Computed values

At the LAK on r2SCAN geometries level, an O atom (bonded to 4 Zn; to 1 In and 3 Zn without the defect; 2.78 Å from the defect) at interstitial H (charge -1; as a hydroxyl; nearest metals Zn at 2.2 Å, Zn at 2.7 Å, In at 2.7 Å, Zn at 2.7 Å and Zn at 2.8 Å) in non-crystalline In–Ga–Zn oxide with [In]:[Ga]:[Zn] = 1:1:4 (remark: such values missed their lab check; a learned potential made the glass; it may ionize in a larger cell; metals trap two of the electrons, and in HSE06 such forms are almost never as stable as charge +1) shows a C_Q (e²qQ/h) of ¹⁷O of -2.15 MHz. According to RPBE//rev-vdW-DF2, the reaction SiHI2(a) → SiI2(a) + H(a) on IrSi(011), Si termination, b < a < c axis convention has a transition-state energy relative to the adsorbed reactant of 0.47 eV. According to DD-RSH-CAM, chlorine incorporated on the sulfur sublattice (Cl_S) in 3R-MoS2 [R3m] (3a site, CN = 3 (Mo), d_avg = 2.40 Å) (remark: unreliable, as a larger cell changes the relaxation energy greatly; this method missed its lab check on levels) has a ⟨ħω⟩ (h⁺ capture, initial q = 0) of 31 meV. At the rev-vdW-DF2//r2SCAN+rVV10 level, the reaction RuCp2 → C10H9Ru* + H* (by C-H scission; RuCp2 = bis(cyclopentadienyl)ruthenium) on amorphous WO3 with an OH density of 4.1 nm⁻², as a model of native W oxide (lateral cell area: 1.46 nm²) (remark: r2SCAN+rVV10 missed its lab check on barriers; one patch of a glass that a learned potential made) shows an energy barrier with respect to the adsorbed state of 1.59 eV and a saddle-point energy relative to the isolated reactants of 0.71 eV. According to HSE06 at r2SCAN's lattice, zirconium incorporated on the silicon sublattice next to an oxygen interstitial (Zr_Si–O_i) in low quartz (SiO2) (q = -1, point group C1) has a length of the defect's O-Si bond of 1.788 Å. According to PBEsol, polar orthorhombic (Pca21) HfO2 with Mn on 6.25% of the cation sites and compensating vacancies on 3.12% of the O sites (no applied stress, one quasirandom Hf30Mn2O62 supercell, single-domain homogeneous reversal, Pbcm-mediated, O crossing from one side of the cation planes to the other) (remark: not checked against measurements) has a transition-state energy for polarization switching, relative to the initial polar state of 149.7 meV per formula unit, an E_reversed − E_initial (dopants fixed in place) of 0.1 meV per formula unit and a spontaneous polarisation along c, taken as half the switched charge of 65.1 μC/cm². According to transition-state theory on rev-vdW-DF2//r2SCAN+rVV10, the reaction O-H* + MoO2Cl2 → O-MoO2Cl* + HCl (first ligand exchange) on hydroxylated anatase TiO2(001), with 4.7 terminal OH per nm² (1.28 nm² cell) (remark: r2SCAN+rVV10 missed its lab check on barriers; the products lie above the transition state) has a log10 of the reaction rate per free site in s⁻¹ from the gas at 1 Torr and 100 °C of 1.6, a log10 of the reaction rate per free site in s⁻¹ from the gas at 1 Torr and 200 °C of 1.1, a log10 of the reaction rate per free site in s⁻¹ from the gas at 1 Torr and 300 °C of 0.8 and a log10 of the reaction rate per free site in s⁻¹ from the gas at 1 Torr and 400 °C of 0.6. According to r2SCAN+rVV10, Pt on graphene (one adsorbed atom) has a d_min(adatom–C) at the saddle point of the lowest-energy hopping path of 2.02 Å, a h_TS of the easiest hop (zero at the clean surface's outermost atom) of 2.17 Å, a Bader charge at the saddle point of the lowest-barrier hop of 0.03 e and an absolute value of the Hirshfeld-projected spin moment on the adatom, easiest-hop TS of 0.00 μ_B. According to PBEsol ΔSCF on r2SCAN geometries, carbon incorporated on the oxygen sublattice next to nitrogen incorporated on the oxygen sublattice (C_O–N_O) in monoclinic HfO2 (charge +1, on the O site with 3 Hf at 2.04 to 2.14 Å, atom: N with 1 C at 1.30 Å and 3 Hf at 2.12 to 2.65 Å, part of the defect) (remark: such values missed their lab check) has a ΔE_B(N 1s) relative to N_O (q = -1) of 2.46 eV. At the harmonic transition-state theory on rev-vdW-DF2 level, the conversion of adsorbed NH3 and adsorbed fluorine into adsorbed NH2 and adsorbed HF on Al/Rh-terminated RhAl(110) (remark: this method missed its lab check on barriers) shows a log₁₀(k_−1/s⁻¹), reverse step, per site with θ = 1 for each reacting adsorbate, T = 300 °C of 10.5. According to a collision-limit estimate on ωB97M(2)//PBE0-D3(BJ), the gas-phase reaction WCl2(NMe2)4 → WCl2(NMe2)3 + NMe2 (remark: not checked against measurements) has a log₁₀ of the upper-bound high-pressure-limit rate coefficient in s⁻¹ at 200 °C of -2.8, a log₁₀ of the upper-bound high-pressure-limit rate coefficient in s⁻¹ at 300 °C of 1.2 and a log₁₀ of the upper-bound high-pressure-limit rate coefficient in s⁻¹ at 400 °C of 3.9. According to HSE06, a Si atom (bonded to 3 O at 1.61 to 1.63 Å and 1 Ge at 2.40 Å; 0.8 Å into the amorphous SiO2 from the interface) in a stack of SiO2 on relaxed Si0.25Ge0.75(001) (remark: one small model of the interface; the alloy is an ordered stand-in) has a Si IAO charge (ground state) of 1.49 e. According to r2SCAN+rVV10, polar orthorhombic (Pca21) HfO2 with Al on 3.12% of the cation sites and Ta on 3.12% of the cation sites (stress-free, one quasi-random Hf30AlTaO64 cell, uniform polarization reversal through the tetragonal structure) (remark: not checked against measurements; the tetragonal structure is distorted) has a transition-state energy for polarization switching, relative to the initial polar state of 67.4 meV per formula unit, an E_reversed − E_initial (dopants fixed in place) of -0.4 meV per formula unit and a spontaneous polarisation along c, taken as half the switched charge of 52.0 μC/cm². According to RPBE//rev-vdW-DF2, PhEt adsorbed on Ru(0001) (PhEt: ethylbenzene) (remark: the same calculation in rev-vdW-DF2 missed its lab check) has a surface binding energy of the adsorbate, E_b (negative if bound) of -0.52 eV and a formation energy w.r.t. CH4(g) + H2(g) of 7.96 eV. At the RPBE//rev-vdW-DF2 level, the reaction Ti(cyclo[CCHCHCHCH])(Cp)* → Ti(Cp)* + cyclo[CCHCHCHCH]* on Si-terminated C54-TiSi2(111) (remark: this method puts whole depositions too far uphill; the surface itself rearranges) shows a ΔE_r (each adsorbed species calculated separately) of -0.14 eV. According to HSE06 on r2SCAN geometries, Ag_Cd at the ISF on the (111) plane in CdTe [F-43m] (net charge -1 e) (remark: not checked against measurements) has a dopant segregation energy at the site closest to the fault plane, taken from the side of the polar fault with the lower dopant energy, negative values meaning segregation is favored of 0.019 eV and a dopant segregation energy at the most favorable site near the fault, taken from the side of the polar fault with the lower dopant energy, negative values meaning segregation is favored of 0.006 eV. At the r2SCAN + Boltzmann transport with a constant relaxation time level, Rh5Ga2As [Pbam] (after r2SCAN structural relaxation, unit cell with c < a < b) (remark: this method missed its lab check on Hall coefficients for a constant mean free path) shows an ordinary Hall effect (OHE) coefficient in a weak a-axis magnetic field at 295 K (negative for electrons) of 1.61 ×10⁻¹⁰ m³/C, an ordinary low-field Hall coefficient R_H for B ∥ b at 295 K (negative for electrons) of 2.62 ×10⁻¹⁰ m³/C, a weak-field ordinary Hall constant at 295 K for a c-axis field (positive if hole-like) of 1.76 ×10⁻¹⁰ m³/C and an orientationally averaged weak-field ordinary Hall coefficient at 295 K of 2.00 ×10⁻¹⁰ m³/C. At the PBEsol + defect scattering theory level, a carbon interstitial (C_i) in CoSi2 [Fm-3m] (displacing one Co atom from its lattice site) (remark: not checked against measurements; less reliable, as a host atom has left its site) shows a dilute-limit defect resistivity per at.% of 14.9 μΩ cm per at.%. At the ωB97X-D3(BJ) level, gaseous MoH(OSi(NH2)3)Cp2 shows a molecular dipole moment of 2.77 D. According to PBE0-D3(BJ)/SMD//B3LYP-D4, the aqueous oxidation of the In-P bond of InCl2(H2O)-PH2 (a cluster model of InP) by H2O2 (3 further explicit waters, etchant at 1 mol/L, multistep oxidation) (remark: this method missed its lab check; the change with temperature is unreliable; the metal has fewer neighbors than in many solids, so may react far more easily than its film; the metal may hold too few waters; ωB97M-V's barriers on metals are below measured ones) has a log10 of the pseudo-first-order Eyring rate constant per bond in s⁻¹ at 80 °C and 1 mol/L etchant of -4.4. At the LDA level, wurtzite AlN with Gd on 16.7% of the cation sites ((0001) film at -2% biaxial strain, one quasi-random Al40Gd8N48 cell) (remark: the same calculation in r2SCAN+rVV10 missed its lab check) shows an ε∞ (E ⊥ c) of 5.21 and a high-frequency dielectric constant parallel to the c axis of 5.37. At the rev-vdW-DF2 level, the dissociation of adsorbed AlF3 into adsorbed AlF2 and F on the Al/Ir-terminated IrAl(110) surface (remark: this method puts whole depositions too far uphill) shows a ΔE_r (each adsorbed species calculated separately) of 0.69 eV. According to optB88-vdW//rev-vdW-DF2, SiF3CH3 surface species on an MoSi2(112) slab (tetragonal, Si-terminated) (remark: the same calculation in rev-vdW-DF2 missed its lab check on binding energies) has a free energy of adsorption with harmonic vibrational contributions at 200 °C and 10 Pa of 0.76 eV, a free energy of adsorption with harmonic vibrational contributions at 300 °C and 10 Pa of 0.98 eV and a free energy of adsorption with harmonic vibrational contributions at 400 °C and 10 Pa of 1.20 eV. At the HSE06 on r2SCAN geometries level, an O atom (bonded to 1 In and 3 Zn; 2.70 Å from the defect) at interstitial H (charge -1; as H on metal; nearest metals Zn at 1.6 Å, Zn at 1.9 Å, In at 2.7 Å, Zn at 2.9 Å and Zn at 2.9 Å) in amorphous indium zinc oxide with an atomic In:Zn ratio of 1:3 (remark: such values missed their lab check; a learned potential made the glass; usually not the lowest form at this charge; includes a lasting rearrangement of the glass; the sign means little, as η is near 1) shows a C_Q (e²qQ/h) of ¹⁷O of 2.48 MHz. At the PBE0-D3(BJ)//ωB97X-D3(BJ) level, the gas-phase dissociative ionization e⁻ + Ta(tBu)F4 → Ta(tBu)F3⁺ (rearranged) + F + 2 e⁻ (remark: not checked against measurements) shows a thermodynamic threshold (T = 0 K) of 12.38 eV. At the B2GP-PLYP-D3(BJ)//ωB97X-D3(BJ) level, the process Si(CF3)Cl2(g) + e⁻ → Si(CF3)Cl(g) + Cl⁺(g) + 2e⁻ (remark: not checked against measurements) shows a thermodynamic threshold (T = 0 K) of 16.12 eV. At the LAK + Boltzmann transport with a constant mean free path level, MgNi3B2 [P6422] (geometry optimized at the r²SCAN level) (remark: the same calculation in r2SCAN missed its lab check; so anisotropic that a polycrystal's value can lie far from the mean) shows an ordinary Hall effect (OHE) coefficient in a weak a-axis magnetic field at 295 K (negative for electrons) of 20.9 ×10⁻¹⁰ m³/C, a weak-field ordinary Hall constant at 295 K for a c-axis field (positive if hole-like) of -9.13 ×10⁻¹⁰ m³/C and an orientationally averaged weak-field ordinary Hall coefficient at 295 K of 10.9 ×10⁻¹⁰ m³/C. According to LDA, AlN:Y (16.7 cat%), layered hexagonal structure with the layers fixed flat (in-plane cell vectors of the wurtzite phase's (0001) plane scaled by +2% biaxial strain, one special quasi-random Al40Y8N48 cell) (remark: not checked against measurements) has an a lattice parameter of 3.270 Å and a lattice constant c of 4.468 Å. At the r2SCAN+rVV10 level, the reaction SiH3(g) + H* → SiH4(g) (abstraction by a radical) at a surface Si atom at a step's edge on H-passivated 4H-SiC(000-1) surface with bilayer steps (2.62 nm² slab cell) shows a transition-state interatomic distance of the Si–H bond made in the reaction of 1.74 Å, a d(Si–H) at the TS (bond cleaved) of 1.82 Å and a lower bound on the size of the imaginary frequency along the reaction coordinate at the TS of 785 cm^-1. According to r2SCAN+rVV10, the etch step (*Ge)(*GeH)2GeH + HBr(g) → (*Ge)(*GeH)2GeBr + H2(g) (HBr replacing H) on (110) surface of germanium with every outermost atom terminated by a single hydrogen atom (periodic slab with a lateral area of 1.36 nm²) (remark: its k-points omit Γ, so the gap may be too wide) has a highest occupied level of the slab relative to the vacuum level before reaction of -4.97 eV, a pre-reaction lowest unoccupied energy level of the slab with respect to vacuum of -2.84 eV and a slab HOMO energy vs. vacuum after reaction, with any gas-phase product removed of -5.21 eV. At the LDA level, Hf0.5Zr0.5O2, tetragonal, S.G. P42/nmc, cation sites 6.25% La and 6.25% Ta (relaxed lattice parameters and positions (zero stress), one Hf14Zr14La2Ta2O64 SQS, no configurational averaging) (remark: not checked against measurements) shows a shortest axis of the pseudocubic unit cell of 5.051 Å, a second-longest pseudocubic lattice parameter of 5.065 Å and a longest pseudocubic lattice parameter of 5.131 Å. According to HSE06, Y_Mo in free-standing monolayer 2H-MoSe2 (remark: not checked against measurements) has an uncharged-defect formation energy (μ_Y from hcp Y, μ_Mo from bcc Mo) of 0.46 eV.